PBEsol predicts that a (010)-oriented surface of Ba<sub>3</sub>O<sub>6</sub>Tc (space group C2/m) (d<sub>slab</sub> = 6.0 Å) has a work function of 2.32 eV.
r²SCAN+D3(BJ) predicts that Pt2PdTe4Se2 (space group Cm) has a formation energy of -0.39 eV/atom.
HSE06 predicts that a (100)-oriented surface of Fe<sub>5</sub>Ga (space group C2/m) (d<sub>slab</sub> = 10.3 Å) (remark: doubtful: it includes the strain energy of another functional's geometry) has a surface energy of 2.09 J/m2.
PBEsol gives FrKI2 (space group R-3m, No. 166) a hole mass (harmonic mean over directions) of 1.040 m_e, a shear modulus (Hill average) of 4.96 GPa, a Young's modulus (Hill average) of 12.91 GPa, an elastic constant C11 of 16.52 GPa and an elastic constant C12 of 6.02 GPa.
LDA gives a (001)-oriented surface of lapieite (CuNiS<sub>3</sub>Sb) (d<sub>slab</sub> = 12.1 Å) (remark: doubtful: it includes the strain energy of another functional's geometry) a surface energy of 0.46 J/m2.
vdW-DF gives Ag<sub>5</sub>CuSn<sub>2</sub> (space group Fmm2) a density of states within about 0.4 eV of the Fermi level of 0.268 states/eV per atom.
HSE06 gives a (100)-oriented surface of FeLaMnSi<sub>2</sub> (space group I-4m2) (d<sub>slab</sub> = 7.9 Å) a work function of 3.71 eV.
r²SCAN predicts that a neutral aluminum interstitial in Al<sub>3</sub>As<sub>5</sub>In<sub>3</sub>P (space group R3) (24-atom host supercell) has a largest shift of a host atom of 0.108 Å.
HSE06 predicts that a neutral indium antisite on the antimony site in In<sub>4</sub>P<sub>3</sub>Sb (space group Pmm2) (32-atom supercell, referenced to the pure elements) (remark: doubtful: it includes the strain energy of another functional's geometry) has a formation energy of 1.71 eV.
r²SCAN predicts that the neutral scandium vacancy (site 3 of 4) in InN<sub>8</sub>Sc<sub>4</sub>Y<sub>3</sub> (space group R3m) (48-atom host supercell) has a mean outward shift of the defect site's first shell of neighbours of 0.175 Å and a largest shift of a host atom of 0.187 Å.
PBEsol gives AuMg<sub>4</sub>Pd<sub>2</sub>Rh (space group R-3m) a density of states within about 0.2 eV of the Fermi level of 0.417 states/eV per atom.
HLE17 gives a neutral S vacancy (next to 2 Mo and 1 W) in a sheet of NbW2Mo2S10 (30-atom cell) (remark: doubtful) a work function of 7.08 eV.
r²SCAN+SOC predicts that a (101)-oriented surface of HfSi<sub>3</sub>Ta<sub>4</sub> (space group I4/mcm) (d<sub>slab</sub> = 11.3 Å) has a density of states within about 0.2 eV of the Fermi level of 0.569 states/eV per atom.
r²SCAN+D3(BJ) predicts that a (11-20)-oriented surface of AlMg<sub>2</sub>Pd<sub>4</sub>Y (space group R-3m) (d<sub>slab</sub> = 4.5 Å) (remark: doubtful: it includes the strain energy of another functional's geometry) has a surface energy of 1.45 J/m2.
PBEsol predicts that the (110) surface of Zr4PtCu (space group P4/mmm) (9.3 Å film) has a surface energy of 1.86 J/m2.
r²SCAN+D3(BJ)-ATM predicts that a neutral titanium antisite on the potassium site (site 1 of 2) in K<sub>2</sub>N<sub>4</sub>TiW (space group I-4) (40-atom host supercell) has a calculated widest gap near the Fermi level of 1.241 eV and a calculated gap between filled and empty levels of 0.000 eV.
PBEsol predicts that Fe<sub>13</sub>Sn<sub>3</sub> (space group Pm-3m) has a formation energy of 0.03 eV/atom.
MACE-MPA-0 (machine-learned potential) predicts that NaO (space group Cmce) has a formation energy of -1.19 eV/atom. Experiment gives Na2O2 (P-62m) a formation enthalpy of -504.6 kJ/mol (298 K).
HISS gives Ag<sub>2</sub>Nb<sub>3</sub> (space group Fmmm) a volume of 17.6 Å³/atom.
HSE06 predicts that a (100)-oriented surface of AlCuFe (space group P4/nmm) (d<sub>slab</sub> = 4.4 Å) has a calculated band gap of 0.00 eV.
HSE06 gives N<sub>7</sub>PTi<sub>5</sub>Zr<sub>3</sub> (space group P1) (dopants close together) a density of states within about 0.4 eV of the Fermi level of 0.347 states/eV per atom.
PBEsol gives CaNi2In2 (space group C2/m) a density of states within about 0.2 eV of the Fermi level of 0.632 states/eV per atom, a shear modulus (Hill average) of 26.70 GPa, a Young's modulus (Hill average) of 71.40 GPa, a Poisson's ratio (Hill average) of 0.337, a longitudinal speed of sound in a polycrystal of 4.068 km/s and a transverse speed of sound in a polycrystal of 2.017 km/s.
HSE06 gives Cu substituting for Te (6-fold site) in Te4O9 (space group R-3) (1 in 8) (remark: doubtful: the run may have ended in a false, metastable or unconverged electronic or spin state) a calculated widest gap near the Fermi level of 2.286 eV, a calculated gap between filled and empty levels of 0.000 eV, a net spin moment of the cell of 0.000 μB and a largest spin moment on one atom of 0.000 μB.
rev-vdW-DF2 predicts that Mg<sub>5</sub>O<sub>7</sub>Zn<sub>2</sub> (space group Immm) (remark: doubtful: it includes the strain energy of another functional's geometry) has a formation energy of -2.54 eV/atom.
HSE06 gives the (100) surface of Ca2CuFeO3Se (space group P4/nmm) (5.7 Å film) a magnetic moment of 0.62 μB/atom.
N12 predicts that a nickel substitutional on zinc (site 1 of 2) in MgSe<sub>2</sub>Zn (space group Cm) (+0.8% equibiaxial strain in (10-10) ∥ cubic {211}, replacing 1 in every 8) has a net spin moment of the cell of 2.001 μB and a largest spin moment on one atom of 1.137 μB.
PBEsol predicts that GeLaPtSi (space group P2<sub>1</sub>/m) (remark: doubtful: it relaxed to a cell whose proportions differ from the given one's by over 8%) has an elastic Debye temperature of 308.1 K.
HISS gives a freestanding sheet of I<sub>3</sub>Np (space group Cmcm) (1-layer) a largest spin moment on one atom of 3.886 μB.
r²SCAN+rVV10 predicts that Pb<sub>2</sub>S<sub>3</sub>Sn<sub>2</sub>Te (space group Amm2) has a hole mass (harmonic mean over directions) of 0.114 m_e.
r²SCAN predicts that Nb3Mo3Pt2 (space group R32) has a volume of 16.4 Å³/atom.
HSE06 predicts that HfN<sub>4</sub>NbZr<sub>2</sub> (space group R3m) has a density of states within about 0.2 eV of the Fermi level of 0.281 states/eV per atom.
PBEsol gives a neutral copper antisite on the gold site (next to 1 Au, 1 Cu and 6 Sn) in Au<sub>2</sub>CoCuSn<sub>4</sub> (space group P3m1) (32-atom host supercell) a density of states within about 0.4 eV of the Fermi level of 0.486 states/eV per atom.